First-principles data

Crystal; Functional; Remark; Result
ReF6 + Al(CH3)2Cl → ReClF5 + Al(CH3)2F (gas-phase ligand exchange); ωB97M-V//ωB97X-D3(BJ); "not checked against measurements; strong spin-orbit coupling is left out"; "reaction enthalpy ΔH_r (298 K) -11.1 kJ mol⁻¹; Gibbs free energy change for the reaction at 100 °C and 1 bar -15.2 kJ mol⁻¹; Gibbs free energy change for the reaction at 200 °C and 1 bar -16.1 kJ mol⁻¹; Gibbs free energy change for the reaction at 300 °C and 1 bar -17.0 kJ mol⁻¹; Gibbs free energy change for the reaction at 400 °C and 1 bar -17.8 kJ mol⁻¹"
vapor-phase protolysis CrO2Cl2 + HN(CH3)2 -> CrO2(N(CH3)2)Cl + HCl; PBE0-D3(BJ)//ωB97X-D3(BJ); the same calculation in ωB97M-V missed its lab check on transition metals' reaction enthalpies; reaction enthalpy ΔH_r (298 K) -27.1 kJ mol⁻¹
the gas-phase protolysis Nb(CH3O)5 + HCl → Nb(CH3O)4Cl + CH3OH; PW6B95-D3(BJ)//ωB97X-D3(BJ); the same calculation in ωB97M-V missed its lab check on transition metals' reaction enthalpies; reaction enthalpy ΔH_r (298 K) -39.0 kJ mol⁻¹
gas-phase reaction CH2CCHCHCHCCH → CHCCHCHCHCCH + H; rev-vdW-DF2//PBE0-D3(BJ); -; heat of reaction, ΔH, at 298 K 340.0 kJ mol⁻¹
the gas-phase protolysis MoCl4 + H2O2 → Mo(OOH)Cl3 + HCl; PBE0-D3(BJ)//ωB97X-D3(BJ); the same calculation in ωB97M-V missed its lab check on transition metals' reaction enthalpies; reaction enthalpy ΔH_r (298 K) 1.6 kJ mol⁻¹
protonolysis reaction Ti(CH3)(NH2)Cl2(g) + NH3(g) → Ti(CH3)(NH2)2Cl(g) + HCl(g); PBE0-D3(BJ)//ωB97X-D3(BJ); the same calculation in ωB97M-V missed its lab check on transition metals' reaction enthalpies; reaction enthalpy ΔH_r (298 K) 85.3 kJ mol⁻¹
Sn(N(CH3)2)4(g) + HI(g) → Sn(N(CH3)2)3I(g) + HN(CH3)2(g); r2SCAN-D4//ωB97X-D3(BJ); -; reaction enthalpy ΔH_r (298 K) -124.2 kJ mol⁻¹
the gas-phase protolysis PtF6 + HCOOH → Pt(HCOO)F5 + HF; PW6B95-D3(BJ)//ωB97X-D3(BJ); "the same calculation in ωB97M-V missed its lab check on transition metals' reaction enthalpies; strong spin-orbit coupling is left out"; reaction enthalpy ΔH_r (298 K) -83.9 kJ mol⁻¹